{"compound": "yttrium gallium telluride (YGaTe3)", "space_group": "No. 40", "method": "r²SCAN+rVV10", "cell volume per atom [Å³/atom]": 36}
{"compound": "AgSnSbTe3", "space_group": "P21/m", "method": "r²SCAN+rVV10", "cell volume per atom [Å³/atom]": 30}